We ran DFT-r2SCAN on Li5MoO5 in C2/m and found that its formation energy per atom is -2.15 eV atom⁻¹.

We ran r2SCAN+U on Cu6Mn9O20 in P-1 and found that its theoretical minimum direct band gap is 0.16 eV.